Calculated properties

[r²SCAN] L21 MnRh2Sn, (331) surface: E_vac − E_F = 4.32 eV
[r²SCAN] rhombohedral GeS3Y4 in R-3m, (01-18) surface: E_vac − E_F = 2.84 eV
[r²SCAN] Ni2ZnSi2 in P-3m1, (02-21) surface, no spin: E_vac − E_F = 4.68 eV
[r²SCAN] hexagonal Au2Ta in P6/mmm, (0001) surface: E_vac − E_F = 4.44 eV
[r²SCAN] tetragonal Si2Ti3 in P4/mbm, (111) surface: E_vac − E_F = 4.24 eV
[r²SCAN] orthorhombic Ni2Y4Zn3 in Cmmm, (081) surface, spin polarisation off: E_vac − E_F = 3.48 eV
[r²SCAN] monoclinic Cr2O11P3 in C2/c, (100) surface: E_vac − E_F = 6.93 eV
[r²SCAN] Ruddlesden-Popper Mo2O7Sr3 in I4/mmm, (101) surface: E_vac − E_F = 1.63 eV
[r2SCAN+rVV10] orthorhombic Ho4InSe2 in Cmcm, (023) surface: E_vac − E_F = 3.27 eV
[r²SCAN] cubic NiSn2 in Fm-3m, (111) surface, spin polarisation off: E_vac − E_F = 4.33 eV
[r²SCAN] orthorhombic AsMnNi in Pnma, (112) surface: E_vac − E_F = 4.44 eV
[r²SCAN] monoclinic Ca2O4Ru in P2_1/c, (010) surface: E_vac − E_F = 4.06 eV
[r²SCAN] orthorhombic B4Mn2Mo in Immm, (112) surface: E_vac − E_F = 4.75 eV
[r²SCAN] orthorhombic DyNi4Th in Pmmm, (102) surface: E_vac − E_F = 3.50 eV
[r²SCAN] Fe3Co4 in I4/mmm, (001) surface: E_vac − E_F = 4.03 eV
[r²SCAN] tetragonal GeIr3 in I4/mcm, (101) surface: E_vac − E_F = 4.98 eV
[r²SCAN] V2RuB2 in Cmmm, (131) surface: E_vac − E_F = 4.27 eV
[r2SCAN+rVV10] rhombohedral Au2Rb6Se in R-3m, (01-18) surface: E_vac − E_F = 1.75 eV
[r²SCAN] tetragonal Ge5Mn12 in I4/m, (112) surface: E_vac − E_F = 4.24 eV
[r2SCAN+rVV10] monoclinic BrCNd in C2/m, (001) surface: E_vac − E_F = 4.74 eV
[r²SCAN] tetragonal In3Mn in P4_2/mnm, (310) surface: E_vac − E_F = 4.10 eV
[r²SCAN] LaCo4B in P6/mmm, (10-12) surface: E_vac − E_F = 3.59 eV
[r²SCAN] hexagonal Bi3Pt2 in P6_3/mmc, (0001) surface: E_vac − E_F = 4.10 eV
[r²SCAN] Ni5O4(AsO4)2 in C2/m, (100) surface: E_vac − E_F = 8.32 eV